Formula; Space group; Case; Theory; Remark; Result
AuCu₃; #47; Li_Au, 1 in 8; r2SCAN+SOC; -; density of states within about 0.4 eV of the Fermi level 0.282 states/eV per atom
MgSc2CSb; P2/m; B substituting for C, 1 in 6; OFR2; doubtful: it includes the strain energy of another functional's geometry; substitution energy 0.75 eV
SrSiO3; Pm-3m; Nb substituting for Si, 1 in 8; r2SCAN meta-GGA; doubtful; largest spin moment on one atom 0.558 μB
Ca₂PtO₄ (100) surface; #55; 14.3 Å film; optB86b-vdW; -; ionization potential 4.40 eV
LaYGa₂ (110) surface; #123; 15.3 Å film; r2SCAN+SOC; -; density of states within about 0.2 eV of the Fermi level 0.523 states/eV per atom
Cs₂TlRuF₆; #225; -; r2SCAN meta-GGA; -; net magnetic moment 0.10 μB per atom
wurtzite CdO (11-20) surface; -; 7.2 Å film; r2SCAN meta-GGA; -; electron affinity 5.12 eV
chalcopyrite CuInTe₂; -; Pb_In, 1 in 8; GGA-PBEsol; -; substitution energy 0.73 eV
HfPtSe₃Te; #12; -; DFT-LDA; doubtful: it includes the strain energy of another functional's geometry; formation energy -0.71 eV per atom
TiNbCo₆; #187; V_Co⁰ (site 1 of 2), 24-atom cell; r2SCAN meta-GGA; -; "spin polarisation near the Fermi level -65.50 %; net spin moment of the cell 12.94 μB; largest spin moment on one atom 1.208 μB"
BaAuIn₂Ge (100) surface; #107; 7.0 Å film; DFT-LDA; -; density of states within about 0.2 eV of the Fermi level 0.492 states/eV per atom
NiCu₂ (0001) surface; #164; 6.1 Å film; MS-B86bl; -; work function 4.78 eV